{"formula": "GaRh2Sc4(0001)", "sg": "R-3m", "case": "7.3 Å thick film", "xc": "r²SCAN", "electronic DOS in a window of about ±0.2 eV centered on the Fermi energy [states/eV per atom]": 0.467}
{"formula": "Mg3Zr2(0001)", "sg": "R-3m", "case": "12.9 Å thick film", "xc": "v2-sregTM", "electronic DOS in a window of about ±0.2 eV centered on the Fermi energy [states/eV per atom]": 1.558}
{"formula": "CsCo2P2", "sg": "I4/mmm", "case": "(100) surface, 12.7 Å film", "xc": "r²SCAN", "electronic DOS in a window of about ±0.2 eV centered on the Fermi energy [states/eV per atom]": 0.287, "spin polarisation near the Fermi level [%]": -13.84, "maximum spin magnetic moment on a single atom [Bohr magnetons]": 1.002}
{"formula": "Cr4V5Zn(101)", "sg": "P4/mmm", "case": "5.7 Å thick film", "xc": "LDA", "electronic DOS in a window of about ±0.2 eV centered on the Fermi energy [states/eV per atom]": 1.266}
{"formula": "AuCaCuGe2", "sg": "I-4m2", "xc": "r²SCAN+SOC", "electronic DOS in a window of about ±0.2 eV centered on the Fermi energy [states/eV per atom]": 0.297}
{"formula": "Co3Fe2Mn2", "sg": "Imm2", "xc": "PBEsol", "remark": "doubtful", "electronic DOS in a window of about ±0.2 eV centered on the Fermi energy [states/eV per atom]": 1.415, "spin polarisation near the Fermi level [%]": -20.22, "G_H [GPa]": 142.2, "Hill Young's modulus E_H [GPa]": 350.5, "maximum spin magnetic moment on a single atom [Bohr magnetons]": 1.581, "Voigt-Reuss-Hill Poisson ratio ν_VRH": 0.232}
{"formula": "RhTa5(010)", "sg": "Cmmm", "case": "13.6 Å thick film", "xc": "HSE06", "electronic DOS in a window of about ±0.2 eV centered on the Fermi energy [states/eV per atom]": 0.696}
{"formula": "Al4Ir5W(110)", "sg": "P4/mmm", "case": "8.2 Å thick film", "xc": "BEEF-vdW", "remark": "doubtful", "electronic DOS in a window of about ±0.2 eV centered on the Fermi energy [states/eV per atom]": 0.568}
{"formula": "CaGaRh2Si(100)", "sg": "P4/nmm", "case": "4.1 Å thick film", "xc": "PBEsol", "electronic DOS in a window of about ±0.2 eV centered on the Fermi energy [states/eV per atom]": 0.642}
{"formula": "AsPtSr", "case": "(11-20)-cut slab, thickness: approx. 11 Å, indexing: ordered cell, substitution: Na for outermost Sr", "xc": "HSE06", "electronic DOS in a window of about ±0.2 eV centered on the Fermi energy [states/eV per atom]": 0.442}
{"formula": "BaPt4Si4(100)", "sg": "I4/m", "case": "12.7 Å thick film", "xc": "r²SCAN+SOC", "electronic DOS in a window of about ±0.2 eV centered on the Fermi energy [states/eV per atom]": 0.340}
{"formula": "Mg4Pd2GaAl", "sg": "P-6m2", "xc": "HSE06", "electronic DOS in a window of about ±0.2 eV centered on the Fermi energy [states/eV per atom]": 0.273}
{"formula": "COTi4(110)", "sg": "I4_1md", "case": "7.4 Å thick film", "xc": "r²SCAN", "electronic DOS in a window of about ±0.2 eV centered on the Fermi energy [states/eV per atom]": 1.116}
{"formula": "Al2Pd3Zn2(0001)", "sg": "R-3m", "case": "20.4 Å thick film", "xc": "WC", "electronic DOS in a window of about ±0.2 eV centered on the Fermi energy [states/eV per atom]": 0.308}
{"formula": "PSb2Y3(100)", "sg": "I4/mmm", "case": "6.3 Å thick film", "xc": "PBEsol", "electronic DOS in a window of about ±0.2 eV centered on the Fermi energy [states/eV per atom]": 0.519}
{"formula": "PtRh4Ti5", "sg": "P4/mmm", "xc": "WC", "electronic DOS in a window of about ±0.2 eV centered on the Fermi energy [states/eV per atom]": 1.154}
{"formula": "Heusler InPt2Sc", "xc": "r²SCAN+SOC", "electronic DOS in a window of about ±0.2 eV centered on the Fermi energy [states/eV per atom]": 0.436, "mean Fermi speed [10⁵ m/s]": 7.470}
{"formula": "GeTaTi", "sg": "I4/mmm", "xc": "PBEsol", "electronic DOS in a window of about ±0.2 eV centered on the Fermi energy [states/eV per atom]": 0.578}
{"formula": "N4Nb2VZr(100)", "sg": "Imm2", "case": "7.4 Å thick film", "xc": "BLYP", "electronic DOS in a window of about ±0.2 eV centered on the Fermi energy [states/eV per atom]": 0.675}
{"formula": "Ni8W(001)", "sg": "I4/mmm", "case": "7.1 Å thick film", "xc": "r²SCAN", "electronic DOS in a window of about ±0.2 eV centered on the Fermi energy [states/eV per atom]": 1.425}
{"formula": "Au4InSb2Sn(100)", "sg": "I4/mmm", "case": "14.1 Å thick film", "xc": "PBEsol", "remark": "doubtful", "electronic DOS in a window of about ±0.2 eV centered on the Fermi energy [states/eV per atom]": 0.485}
{"formula": "As2BaFeMn", "sg": "I-4m2", "xc": "r²SCAN", "remark": "doubtful", "electronic DOS in a window of about ±0.2 eV centered on the Fermi energy [states/eV per atom]": 0.573, "spin polarisation near the Fermi level [%]": -4.94}
{"formula": "Ti2GaC MAX phase", "sg": "P63/mmc", "case": "(10-10) surface, 7.9 Å film", "xc": "HSE06", "remark": "doubtful", "electronic DOS in a window of about ±0.2 eV centered on the Fermi energy [states/eV per atom]": 0.436}
{"formula": "Co2Cu5(100)", "sg": "C2/m", "case": "12.3 Å thick film", "xc": "r²SCAN", "electronic DOS in a window of about ±0.2 eV centered on the Fermi energy [states/eV per atom]": 0.512, "spin polarisation near the Fermi level [%]": -44.95, "maximum spin magnetic moment on a single atom [Bohr magnetons]": 2.003}
{"formula": "CaPd4Sn2", "sg": "I4/mcm", "case": "(101) surface, 11.6 Å film", "xc": "HSE06", "electronic DOS in a window of about ±0.2 eV centered on the Fermi energy [states/eV per atom]": 0.333}
{"formula": "Hf4O(110)", "sg": "Fdd2", "case": "14.9 Å thick film", "xc": "r²SCAN", "electronic DOS in a window of about ±0.2 eV centered on the Fermi energy [states/eV per atom]": 0.675}
{"formula": "Ag5Cu", "case": "(010)-cut slab, ~8 Å thick ({11-20} of the parent hexagonal lattice), outermost Ag replaced by Au", "xc": "PBEsol", "electronic DOS in a window of about ±0.2 eV centered on the Fermi energy [states/eV per atom]": 0.288}
{"formula": "Ga2Ir2MgSc", "case": "(11-20)-cut slab, ~9 Å thick, outermost Ga replaced by In", "xc": "TM", "remark": "doubtful", "electronic DOS in a window of about ±0.2 eV centered on the Fermi energy [states/eV per atom]": 0.370}
{"formula": "SrIr2As2", "sg": "I4/mmm", "case": "(100) surface, 4.0 Å film", "xc": "HSE06", "electronic DOS in a window of about ±0.2 eV centered on the Fermi energy [states/eV per atom]": 0.738}
{"formula": "L21 AlMnRh2", "xc": "PBEsol", "electronic DOS in a window of about ±0.2 eV centered on the Fermi energy [states/eV per atom]": 0.579, "mean Fermi speed [10⁵ m/s]": 2.020, "spin polarisation near the Fermi level [%]": 87.99, "maximum spin magnetic moment on a single atom [Bohr magnetons]": 3.379}
{"formula": "Cu2LaP2", "sg": "P-3m1", "xc": "HISS", "electronic DOS in a window of about ±0.2 eV centered on the Fermi energy [states/eV per atom]": 0.443}
{"formula": "AuPd2Zn", "case": "(110)-cut slab, ~9 Å thick, outermost Au replaced by Cu", "xc": "PBEsol", "electronic DOS in a window of about ±0.2 eV centered on the Fermi energy [states/eV per atom]": 0.270}